| formula | space group | method | result |
|---|---|---|---|
| cubic Ta₂O₅(100) surface | Fm3̄m | r2SCAN meta-GGA | r2SCAN E_ads(H₂, molecular) -0.10 eV |
| tetragonal Ba₂Pd₃PtTl₂In₂(111) surface | P4̄m2 | r2SCAN meta-GGA | WF 3.32 eV |
| trigonal Cr₉Te₁₆ | P3̄m1 | r2SCAN+rVV10 | E_exf per unit area 28.6 meV/Å^2; exfoliation energy excluding the vdW contribution 10.7 meV/Å^2 |
| monoclinic KTlZrF₈ | C2/c | HSE06 hybrid DFT | computed smallest valence-to-conduction band separation at the same k-point 5.39 eV; computed band-gap energy (incl. SOC) 5.40 eV; mass per unit volume 5.54 g/cm^3; decomposition energy (negative if stable) 4 meV/atom |